{"formula": "hexagonal cobalt(II) oxide", "sg": "P6₃mc, #186", "xc": "LDA", "remark": "not the ground state", "magnetic moment [μ_B/atom]": 0.48}
{"formula": "orthorhombic NbBr₂I₂", "sg": "Immm, #71", "case": "Se on the I site (SeI) (site 1 of 2), sublattice concentration 1/16", "xc": "HISS", "theoretical widest gap in the density of states around E_F [eV]": 1.798, "theoretical gap between the highest occupied and lowest unoccupied levels [eV]": 1.798, "total magnetic moment per cell [Bohr magnetons]": 1, "largest on-site spin moment [Bohr magnetons]": 0.410}
{"formula": "vanadium", "case": "(111)-cut slab, about 8 Å thick, with tungsten in place of the outermost vanadium", "xc": "r2SCAN", "DOS within ~0.2 eV of E_F [states/eV per atom]": 1.049}
{"formula": "Ru12AlGa2", "sg": "I4/m", "xc": "PBEsol", "enthalpy of formation [eV per atom]": -0.01}